Computed values

* AlAs$_{3}$In$_{3}$N [P3m1, trigonal]: SCAN (remark: doubtful: it includes the strain energy of another functional's geometry) formation energy -0.17 eV/atom